First-principles data

r2SCAN meta-GGA predicts that an O atom (bonded to 1 In and 2 Zn; to 1 In, 1 Ga and 1 Zn without the defect; 2.51 Å from the defect) at an O vacancy (charge +2; the missing O was bonded to 1 In and 3 Zn; nearest metals In at 2.2 Å, Zn at 2.3 Å, Zn at 2.4 Å, Zn at 2.5 Å and Ga at 3.6 Å) in low-density amorphous InGaZnO4 (5.24 g/cm³) (remark: not checked against measurements; a learned potential made the glass; includes a lasting rearrangement of the glass; without the cell's charged background, about 0.2 eV higher per unit of positive charge; with the core hole its sign may differ) has an initial-state O 1s core-level binding energy shift relative to the O average in the defect-free film of -0.16 eV and an initial-state O 1s core-level binding energy shift relative to the same atom in the defect-free structure of 0.39 eV.